1. GaAlTe$_2$ [#160]: HSE06+D3 formation energy from the elements -0.4 eV atom⁻¹
2. Cu$_2$Ga$_3$ [#123]: r2SCAN+rVV10 formation energy from the elements 0.0 eV atom⁻¹